Simulation summary

r2SCAN+D4 predicts that GaSe2 (gallium selenide) (space group P-1, #2) has a calculated band gap of 0.74 eV.

DD-r2SCANH with spin-orbit coupling predicts that Rb5Li4CuMg2Zn3TeS9 (space group Imm2, #44) has an excess of the least direct gap over the band gap by DD-r2SCANH of 0.00 eV.

r2SCAN gives Ti2Ru3Sb2 (space group R3m) a formation energy of -0.65 eV/atom.

r2SCAN with the RPA's correction gives neutral V_C in UZr2C3 (uranium zirconium carbide) (space group C2/m, #12) an energy of a vacancy of C with the RPA's correction of 2.24 eV.

r2SCAN+rVV10 predicts that Ba2Mg4Ir3 (space group I4/mmm) has a formation energy of -0.18 eV/atom.

RPBE predicts that Y2ZnAl3 intermetallic (space group Fmmm, #69) has an adsorption energy of O by RPBE of -2.09 eV.

a learned potential, on a structure that the potential relaxed and DFT didn't predicts that Na7GdBeGa6Ge5H8B2O24 (space group P1) has a volume by a learned potential, on a structure that it relaxed and DFT didn't of 13.69 Å³ per atom, a formation energy by a learned potential, on a structure that it relaxed and DFT didn't of -1.848 eV per atom and an energy above rivals by a learned potential, on a structure that it relaxed and DFT didn't of 129 meV per atom.

r2SCAN+rVV10 gives NaInHfTeSe6 (space group C2, #5) a calculated least direct gap of 1.52 eV.

r2SCAN+rVV10 gives Ca3SnTe4 (space group Pm-3m) a magnetic moment of 0.00 μB/atom.

HSE06 predicts that CsSbN2 (space group Pbca, #61) has a calculated least direct gap of 2.51 eV and a calculated band gap with spin-orbit coupling of 2.47 eV.

r2SCAN+rVV10 gives Mg2Be6PoTe7 (space group P-4m2) a formation energy of -0.52 eV/atom.

LDA predicts that In2Ti3N4 (indium titanium nitride) (space group P-3m1, #164) has a volume of 12.3 Å³/atom.

r2SCAN+rVV10 predicts that Pt2HfS4 (platinum hafnium sulfide) (space group C2/m, #12) has a density of 7.62 g/cm³ and a cohesive energy of 5.36 eV/atom.

r2SCAN+rVV10 gives Mg5InAl9Te20 (magnesium indium aluminum telluride) (space group P1, #1) a bulk modulus of 32 GPa.

HSEsol gives Zn16PbGe15Sb31I (space group P1) a calculated band gap of 0.54 eV.

r2SCAN gives the (100) face of BeZnSn2As4 (beryllium zinc tin arsenide) (space group I-4, #82) a surface energy of 0.82 J/m2.

r2SCAN gives the (20-1) face of Er2Pt9Ga3 intermetallic (space group C2/c, #15) a surface energy of 1.58 J/m2.

r2SCAN predicts that Rh2FeGa intermetallic (space group Fm-3m, #225) has a volume of 13.4 Å³/atom.

r2SCAN gives beta-silicon nitride (space group P63/m, #176) a shear modulus of 131 GPa and a Young's modulus of 336 GPa. When it is measured, the shear modulus is 123 GPa (β) and the Young's modulus is 320 GPa (β, ceramic, hot-pressed).

r2SCAN+rVV10 predicts that MgCdSb4SiBr8 (space group Cm) has a density of 4.37 g/cm³ and a cohesive energy of 2.87 eV/atom.

r2SCAN gives Mg2W3O8 (magnesium tungsten oxide) (space group P63mc, #186) an electronic permittivity by r2SCAN of 5.12.

r2SCAN gives Y5ZnSn3 intermetallic (space group P63/mcm, #193) a mean energy of a set of vacancies of 1.19 eV.

r2SCAN+U gives the (11-20) surface of MoO3 (space group R3c) an ionization potential of 8.42 eV. As measured, MoO3 (Pnma) has an ionisation energy of 9.5 eV.

r2SCAN+rVV10 gives the (211) face of PbCdBr4 (lead cadmium bromide) (space group I41/a, #88) a surface energy of 0.27 J/m2.